Computed values

G0W0 from r²SCAN run on Pr2Sn2O7 (Fd-3m) (remark: 4f levels left out) finished: calculated Eg,dir − Eg (G0W0, no excitonic effects) = 0.00 eV
DFT (r2SCAN) run on AuNiSb4 (P21/c) finished: volume = 23 Å³/atom
DFT (r2SCAN) run on (010)-oriented AlAsSZn surface (Pmn21) finished: E_surf = 0.5 J m⁻²
DFT (r2SCAN) run on C3Nb2Zr2 (C2/m) finished: compression modulus = 206 GPa
DFT (r2SCAN) run on (001)-oriented AgBi4Cu3O32W8 surface (P-1) finished: E_surf = 0.6 J m⁻²
hybrid DFT (HSE06) run on marcasite P2Ru finished: calculated Eg (direct) = 1.78 eV
DFT (r2SCAN) run on Co6FeGa3 (R3m) finished: volume = 12 Å³/atom
r²SCAN+rVV10 run on Br6ErNa3 (P21/c) finished: volume = 28 Å³/atom
DFT (r2SCAN) run on spinel Al5LiO8 finished: magnetic moment per atom = 0.0 Bohr magnetons per atom
r²SCAN+rVV10 run on GaO6TaTi (P42nm) finished: shear modulus = 116 GPa, Young modulus = 299 GPa
DFT (r2SCAN) run on CCo2GeSc (Cmcm) finished: compression modulus = 181 GPa
hybrid DFT (HSE06) run on Al3LaO7Sr (Cmm2) finished: calculated Eg (direct) = 6.27 eV